Crystal; Symmetry; System; Theory; Remark; Result
hexagonal Os; P63/mmc, No. 194; in tension along [10-10], other stresses relaxed; r2SCAN; -; "lateral strain in the [-12-10] direction at 1% elongation -0.2 %; lateral strain in the [-12-10] direction at 2.5% elongation -0.5 %; lateral strain in the [-12-10] direction at 5% elongation -0.9 %; lateral strain in the [-12-10] direction at 7.5% elongation -1.3 %; lateral strain in the [-12-10] direction at 10% elongation -1.4 %; lateral strain in the [-12-10] direction at 12.5% elongation -1.7 %"
TaAl3; I4/mmm; D022 structure, under a constant hydrostatic pressure of 4 GPa, in tension along [100], other stresses relaxed, stress and strain counted from the hydrostatic state; r2SCAN; -; "lateral strain in the [010] direction at 1% elongation -0.4 %; lateral strain in the [010] direction at 2.5% elongation -0.9 %; lateral strain in the [010] direction at 5% elongation -1.7 %; lateral strain in the [010] direction at 7.5% elongation -2.5 %; lateral strain in the [010] direction at 10% elongation -3.5 %; lateral strain in the [010] direction at 12.5% elongation -4.6 %"
W; Im-3m, No. 229; ordered alloy with germanium at a site fraction x = 1/16 on the tungsten sublattice, neutral W15Ge cell of symmetry Pm-3m, in tension along [100], other stresses relaxed; r2SCAN; -; "lateral strain in the [010] direction at 1% elongation -0.3 %; lateral strain in the [010] direction at 2.5% elongation -0.7 %; lateral strain in the [010] direction at 5% elongation -1.5 %; lateral strain in the [010] direction at 7.5% elongation -2.2 %; lateral strain in the [010] direction at 10% elongation -3.0 %; lateral strain in the [010] direction at 12.5% elongation -3.9 %"
cubic BaF2; Fm-3m, No. 225; fluorite-type structure, in tension along [100], other stresses relaxed; r2SCAN; past the first instability in r2SCAN; "lateral strain in the [010] direction at 17.5% elongation -4.7 %; lateral strain in the [010] direction at 20% elongation -5.1 %; lateral strain in the [010] direction at 22.5% elongation -5.5 %; lateral strain in the [010] direction at 25% elongation -5.7 %; lateral strain in the [010] direction at 27.5% elongation -5.8 %; lateral strain in the [010] direction at 30% elongation -6.0 %"
Ru; P63/mmc, No. 194; ordered alloy with lead at a site fraction x = 1/16 on the ruthenium sublattice, neutral Ru15Pb cell of symmetry P-6m2, in tension along [0001], other stresses relaxed; r2SCAN; run without spin, though a magnetic state lies lower at the highest stress; "strain perpendicular to both the pulling direction and [2-1-10] at 1% axial extension -0.3 %; strain perpendicular to both the pulling direction and [2-1-10] at 2.5% axial extension -0.6 %; strain perpendicular to both the pulling direction and [2-1-10] at 5% axial extension -1.1 %; strain perpendicular to both the pulling direction and [2-1-10] at 7.5% axial extension -1.5 %; strain perpendicular to both the pulling direction and [2-1-10] at 8.8% axial extension -1.8 %; strain perpendicular to both the pulling direction and [2-1-10] at 10% axial extension -2.0 %"
WC; P-6m2; WC-type structure, under a constant hydrostatic pressure of 8 GPa, in tension along [0001], other stresses relaxed, stress and strain counted from the hydrostatic state; r2SCAN; -; "strain perpendicular to both the pulling direction and [2-1-10] at 1% axial extension -0.2 %; strain perpendicular to both the pulling direction and [2-1-10] at 2.5% axial extension -0.5 %; strain perpendicular to both the pulling direction and [2-1-10] at 5% axial extension -0.8 %; strain perpendicular to both the pulling direction and [2-1-10] at 7.5% axial extension -1.2 %; strain perpendicular to both the pulling direction and [2-1-10] at 10% axial extension -1.6 %; strain perpendicular to both the pulling direction and [2-1-10] at 12.5% axial extension -1.9 %"
cubic VN; Fm-3m, No. 225; in tension along [110], other stresses relaxed; r2SCAN; in r2SCAN the structure is unstable, or nearly so, even before it's strained; "strain perpendicular to both the pulling direction and [001] at 1% axial extension -0.4 %; strain perpendicular to both the pulling direction and [001] at 2.5% axial extension -1.0 %; strain perpendicular to both the pulling direction and [001] at 5% axial extension -2.1 %; strain perpendicular to both the pulling direction and [001] at 7.5% axial extension -3.5 %; strain perpendicular to both the pulling direction and [001] at 10% axial extension -4.8 %; strain perpendicular to both the pulling direction and [001] at 12.5% axial extension -5.7 %"
Cu; Fm-3m, No. 225; ordered alloy with antimony at a site fraction x = 1/16 on the copper sublattice, neutral Cu15Sb cell of symmetry Im-3m, in tension along [110], other stresses relaxed; r2SCAN; -; "strain perpendicular to both the pulling direction and [001] at 1% axial extension 0.2 %; strain perpendicular to both the pulling direction and [001] at 2.5% axial extension 0.5 %; strain perpendicular to both the pulling direction and [001] at 5% axial extension 1.0 %; strain perpendicular to both the pulling direction and [001] at 6.2% axial extension 1.4 %; strain perpendicular to both the pulling direction and [001] at 7.5% axial extension 1.7 %; strain perpendicular to both the pulling direction and [001] at 8.1% axial extension 2.0 %"